DFT results

optB88-vdW predicts that a sheet of TiSSe (P3m1) (3 layers) has a work function of 5.64 eV.
PBEsol gives a (11-20) slab of ZrCrCN (P3m1) (9.1 Å slab) a work function of 3.00 eV.
PBEsol predicts that a (111) slab of NaTl-type LiCd (11.6 Å slab) has a work function of 3.10 eV.
PBEsol gives a (100) slab of HfZrN (Cmmm) (11.2 Å slab) a work function of 3.56 eV.
PBEsol predicts that a nanosheet of NbSSe (remark: doubtful) has a work function of 5.87 eV.
PBEsol gives a (111)-oriented film of scandium (Sc) (approx. thickness 8 Å, Zr instead of the outermost Sc) a work function of 4.30 eV.
PBEsol predicts that a (001) slab of dicobalt phosphide (Co2P) (Pnma) (9.8 Å slab) has a work function of 4.93 eV.
LDA gives a (11-20) slab of AlB2-type zirconium diboride (P6/mmm) (7.8 Å slab) a work function of 4.17 eV. Experiment gives ZrB2 (P6/mmm) a work function of 3.7 eV (probably effective work function, type uncertain, thermionic emission).
LDA predicts that a (010) slab of W2MoGeSi5 (Fmm2) (13.6 Å slab) has a work function of 4.59 eV.
PBE gives a (11-20) slab of Ta6C2N (P312) (10.8 Å slab) a work function of 3.65 eV.
r²SCAN+SOC gives a sheet of HfTaSe4 (C2/m) (4 layers) a work function of 4.90 eV.
optB88-vdW gives the (100) surface of IrCoGeSi (P21) (18.4 Å film) a work function of 4.55 eV.